Simulation summary

## Mg$_{3}$HgZnSe$_{5}$ (space group R3m, rhombohedral)
TASK results
m$_{h}$* (harmonic average over directions): 0.432 m_e

## InAl$_{3}$P$_{3}$Sb (space group Pmm2, orthorhombic)
DFT (PBEsol) results
remark: doubtful
m$_{h}$* (harmonic average over directions): 0.252 m_e

## Na₂InBiI₆ (space group R3), -0.5% biaxial strain in the (0001) plane
DFT (PBEsol) results
m$_{h}$* (harmonic average over directions): 0.350 m_e
strain energy: 0.113 meV per atom
mean in-plane stress (negative in compression): -0.072 GPa

## Sr$_{4}$SeTe$_{3}$ (space group Cmmm, orthorhombic), -2.4% uniaxial strain along [100]
BLYP+D3 results
m$_{h}$* (harmonic average over directions): 0.373 m_e

## SnGeSe$_{2}$ (space group Pm, monoclinic), -1.5% uniaxial strain along [010]
r²SCAN+rVV10 results
m$_{h}$* (harmonic average over directions): 0.348 m_e
strain energy: 0.901 meV per atom
uniaxial stress σ (positive in tension): -0.764 GPa

## Sr$_{2}$NiF$_{6}$ (space group Cmce, orthorhombic)
DFT (PBEsol) results
remark: doubtful
m$_{h}$* (harmonic average over directions): 4.651 m_e

## CdZnGeSe$_{4}$ (space group I$\bar{4}$, tetragonal), -4.5% biaxial strain in the (001) plane
TASK results
m$_{h}$* (harmonic average over directions): 0.725 m_e

## C$_{16}$H$_{12}$N$_{2}$O$_{8}$PtS$_{4}$ (space group P$\bar{1}$, triclinic), at 2 GPa
TM results
remark: doubtful
m$_{h}$* (harmonic average over directions): 9.002 m_e